According to DFT (r2SCAN), LaRu2Zn2 [P4/nmm, no. 129] has a maximum on-site magnetic moment of 1.26 μ_B, a saturation magnetisation μ_0M_s of 0.00 T, an absolute value of the spin polarization at EF of 0.0 % and a ferromagnetic stabilization energy relative to the lowest competing magnetic order of 0.0 meV per magnetic atom.